interstitial H defect in the near-interface region of an amorphous HfO$_{2}$/monolayer WSe$_{2}$ stack, amorphous HfO$_{2}$ layer, 5.6 Å away from interface 2, bonded to 1 oxygen when the charge is +1 and to 3 hafnium when it is -1 by r2SCAN+rVV10 (remark: one site in one model; the same calculation in HSE06 missed its lab check) → thermodynamic charge transition level ε(+1/-1) relative to the valence band maximum of monolayer WSe$_{2}$ 1.31 eV
single nitrogen vacancy close to the hBN/1L WSe$_{2}$ heterointerface, 1.9 Å into the h-BN from interface 1 by HSE06+D3(BJ) (remark: one site in one model; includes a wider rearrangement of the stack; this method missed its lab check) → thermodynamic charge transition level ε(+1/0) relative to the valence band maximum of monolayer WSe$_{2}$ 1.67 eV
interstitial H defect in the near-interface region of an amorphous Al$_{2}$O$_{3}$/monolayer WSe$_{2}$ stack, amorphous Al$_{2}$O$_{3}$ layer, 4.8 Å away from interface 1, bonded to 1 oxygen when the charge is +1 and to 2 aluminum when it is -1 by r2SCAN+rVV10 (remark: one site in one model; includes a wider rearrangement of the stack; its depth differs with its charge; the same calculation in HSE06 missed its lab check) → thermodynamic charge transition level ε(+1/-1) relative to the valence band maximum of monolayer WSe$_{2}$ 1.29 eV